According to rev-vdW-DF2, SiH3SiH2SiH2/Si-terminated TaSi2(10-12) with an I precoverage of 6.5 nm⁻² (surface cell area 1.53 nm²) (remark: an adsorbed state may be short-lived; the search may have missed a lower arrangement of the layer) has a shortest bond from adsorbate Si to surface Si of 2.23 Å, a shortest bond from adsorbate Si to surface Ta of 2.89 Å, a shortest bond from adsorbate H to surface Ta of 1.91 Å, a longest Si-H bond length within the adsorbate of 1.60 Å and a longest Si-Si bond length within the adsorbate of 2.38 Å.

According to rev-vdW-DF2, SiClI on the Sc/Si-terminated ScSi(010) surface (c < a < b setting) has a shortest bond from adsorbate Si to surface Si of 2.63 Å, a shortest bond from adsorbate Si to surface Sc of 2.74 Å, a shortest bond from adsorbate I to surface Sc of 3.02 Å, a Cl-Si bond length within the adsorbate of 2.18 Å and a Si-I bond length within the adsorbate of 2.85 Å.

At the rev-vdW-DF2 level, SiH3SiH2 adsorbed on Si-terminated C54-TiSi2(111) precovered with 15.4 F per nm² (1.36 nm² cell) (remark: the surface itself rearranges; the layer rearranges into a lower form than its reference; the layer has a lower arrangement that the search missed; may include a further rebuilding of the surface) shows a shortest bond from adsorbate Si to surface Si of 2.33 Å, a Si-H bond length within the adsorbate of 1.49 Å and a Si-Si bond length within the adsorbate of 2.35 Å.